Computed values

PBE0-D3(BJ) gives gaseous Bi(OMe)3 a d(Bi-O), centre to ligand of 2.053 angstrom, a partial charge on the central Bi from IAO population analysis of 1.48 e and a QTAIM charge on the central Bi of 1.81 e.
r²SCAN-D4//ωB97X-D3(BJ) gives an intermediate of the gas-phase ligand exchange Ni(acac)2 + AlH3 → NiH(acac) + AlH2(acac) (triplet, with both the old and the new bonds; acac: acetylacetonate) (remark: not checked against measurements; a ground state's spin is unsure) a relative enthalpy ΔH at 298 K (isolated reactants taken as zero) of -161.6 kJ/mol.
harmonic transition-state theory on optB88-vdW//rev-vdW-DF2 gives CCHCHCCCO* dissociation into CCHCHCC* and CO* on Rh(211) (remark: the same calculation in rev-vdW-DF2 missed its lab check on barriers) a log10(k<sub>1</sub>/s⁻¹), forward step, T = 200 °C of 11.5, a log10(k<sub>1</sub>/s⁻¹), forward step, T = 300 °C of 11.9, a log10(k<sub>1</sub>/s⁻¹), forward step, T = 400 °C of 12.2 and a log10 of the reverse reaction rate per site in s⁻¹ at unit coverages and 300 °C of -0.1.
r²SCAN with semicore states gives an O atom (bonded to 1 Ga and 3 Zn at 1.90 to 2.08 Å) in amorphous-phase InGaZnO<sub>4</sub> (quenched, defect-free, sample ID 3) (remark: such values missed their lab check; a learned potential made the glass) a ¹⁷O quadrupole coupling C_Q (eQV_zz/h) of -3.33 MHz.
PBEsol (partly with r²SCAN force constants) + T-matrix and Boltzmann transport predicts that Te on Sb's site in zinc-blende GaSb (F-43m) (charge +1, no free-carrier scattering) (remark: the same calculation in r2SCAN missed its lab check on dopants that give free carriers; the defect's scattering is probably a little low; the host's gap nearly or wholly closes in this functional) has a κ<sub>L</sub> at 300 K with 1 × 10¹⁷ defects/cm³ of 29.9 W/(m·K), a lattice thermal conductivity κ<sub>L</sub> (300 K, 1e18 defects/cm³) of 29.9 W/(m·K), a lattice thermal conductivity at 300 K for a defect concentration of 1 × 10¹⁹ cm⁻³ of 29.5 W/(m·K), a k<sub>ph</sub> (300 K, defect conc. 1e20 cm⁻³) of 26.5 W/(m·K) and a κ<sub>ph</sub> (T = 300 K, n<sub>def</sub> = 1 × 10²¹ cm⁻³) of 16.3 W/(m·K).
DFT (r2SCAN) gives cleavage fracture on (10-10) planes in Zn (P6<sub>3</sub>/mmc) (fracture between adjacent planes of atoms initially 1.51 Å apart) a decohesion energy without relaxation at a separation of 0.15 Å beyond the equilibrium interplanar spacing of 0.078 J m⁻², a decohesion energy without relaxation at a separation of 0.3 Å beyond the equilibrium interplanar spacing of 0.263 J m⁻², a decohesion energy without relaxation at a separation of 0.45 Å beyond the equilibrium interplanar spacing of 0.493 J m⁻², a decohesion energy without relaxation at a separation of 0.53 Å beyond the equilibrium interplanar spacing of 0.617 J m⁻², a decohesion energy without relaxation at a separation of 0.6 Å beyond the equilibrium interplanar spacing of 0.727 J m⁻² and a decohesion energy without relaxation at a separation of 0.8 Å beyond the equilibrium interplanar spacing of 1.015 J m⁻².
transition-state theory on CCSD(T)//PBE0-D3(BJ) predicts that the gas-phase reaction SiH3(CH2tBu) → SiH2 + neopentane (remark: not checked against measurements) has a log10 of the first-order rate coefficient at the high-pressure limit, in s⁻¹, at 200 °C of -18.0, a log10 of the first-order rate coefficient at the high-pressure limit, in s⁻¹, at 300 °C of -12.4 and a log10 of the first-order rate coefficient at the high-pressure limit, in s⁻¹, at 400 °C of -8.5.
r²SCAN on HSE06 geometries gives Zn substituting for Si in 4H-SiC (4H polytype, charge 0, spin 1, on the hexagonal site of Si, about Cs symmetry, nucleus: C with 4 Si at 1.89 to 1.90 Å, 5.43 Å from the atom with the most spin, mean of 2 alike) an integrated spin magnetization in the atom's Voronoi volume of 0.075 electrons.
CCSD(T)//PBE0-D3(BJ) gives the gas-phase reaction In(dmap) → In + dmap (dmap: 1-dimethylamino-2-propoxo) (remark: not checked against measurements; spin-orbit coupling is treated only roughly) a bond dissociation enthalpy, ΔH_298 of 385.0 kJ/mol.
LAK on r²SCAN geometries predicts that an O atom (bonded to 4 In; 3.45 Å from the defect) at interstitial H (charge -1; as a hydroxyl; nearest metals In at 2.6 Å, In at 2.7 Å, In at 2.7 Å, In at 2.8 Å and In at 2.9 Å) in amorphous In2O3 (remark: such values missed their lab check; a learned potential made the glass; it may ionize in a larger cell; metals trap two of the electrons, and in HSE06 such forms are almost never as stable as charge +1) has a ¹⁷O quadrupole coupling C_Q (eQV_zz/h) of 2.17 MHz.
DFT (r2SCAN) predicts that an O atom (bonded to 1 In and 2 Ga; 2.83 Å from the defect) at an O vacancy holding one H (charge +1; as H on metal; the missing O was bonded to 3 Ga; nearest metals Ga at 1.8 Å, Ga at 1.8 Å, Ga at 2.2 Å, Ga at 3.5 Å and Ga at 3.9 Å) in amorphous oxide of In and Ga in the atomic ratio 1:5 (remark: not checked against measurements; a learned potential made the glass; without the cell's charged background, about 0.2 eV higher per unit of positive charge; with the core hole its sign may differ) has an initial-state O 1s binding energy relative to the average for oxygen in the defect-free film of 0.17 eV and a change in the atom's initial-state O 1s binding energy on introducing the defect of 0.26 eV.
r²SCAN+rVV10 gives the reaction NH2* + H* → NH3(g) (recombinative desorption) at two neighbouring top atoms (Ga-NH2 and Ga-H) on otherwise H-covered GaN(0001) surface at −3.0% biaxial in-plane strain (H coverage of 3/4 monolayer, surface supercell of 0.99 nm²) (remark: the surface rearranged as it relaxed) a d(N–H) at the TS (bond formed) of 1.40 angstrom, a TS bond length of the Ga–H bond that is cleaved of 1.83 angstrom, a TS bond length of the Ga–N bond that is cleaved of 1.94 angstrom and a lower limit of the transition-state imaginary frequency of 1218 1/cm.
DFT (r2SCAN) predicts that Sn on Zr's site in monoclinic ZrO2 (P21/c) (charge -2) (remark: such values missed their lab check) has an initial-state O 1s core-level binding energy shift relative to the pristine crystal for an atom 2.1 Å from the defect center of -0.41 eV, an initial-state O 1s core-level binding energy shift relative to the pristine crystal for an atom 2.2 Å from the defect center of -0.57 eV, an initial-state O 1s core-level binding energy shift relative to the pristine crystal for an atom 2.3 Å from the defect center of -0.43 eV, an average initial-state O 1s core-level shift (CLS, binding-energy scale) from pristine bulk for 2 atoms in the shell 2.5 Å from the defect center, lower in value of the shell's 2 environments of -0.68 eV, an initial-state O 1s core-level binding energy shift relative to the pristine crystal for an atom 2.5 Å from the defect center (higher value of 2 inequivalent site types at that distance) of -0.51 eV and an initial-state O 1s core-level binding energy shift relative to the pristine crystal for an atom 2.6 Å from the defect center of -0.74 eV.
PBE0-D3(BJ)/SMD//B3LYP-D4 predicts that Si–N bond cleavage by F⁻ in the silicon nitride cluster model SiF<sub>3</sub>-NHSiH<sub>3</sub> in aqueous solution (no further explicit waters, etchant at 1 mol/L, associative path) (remark: this method missed its lab check; no saddle was found, so a constrained structure stands in for it; with so few waters the separated reactants lie too high, so the etchant seems too reactive) has a ΔG<sub>TS2</sub> relative to the free reactants (Si-N breaking, T = 25 °C) of 107.8 kJ/mol.
hybrid DFT (HSE06) gives As substituting for O in HfZrO<sub>4</sub> (P2<sub>1</sub>) (ordered alloy, substitution at a 2a site surrounded by 2 zirconium, 1 hafnium and 1 oxygen atoms, on average 2.21 Å away) (remark: not checked against measurements) a maximum stable charge state of 7 e and a minimum stable charge state of -1 e.
rev-vdW-DF2 predicts that substitutional In at the Co site 3.0 Å below the Co/Si-terminated CoSi(100) surface (remark: this method missed its lab check on pure metals; metastable, as a structure with a displaced host atom lies over 1 eV lower) has a segregation energy relative to the equivalent site 4.3 Å below the surface (negative if this site is favored) of -0.65 eV.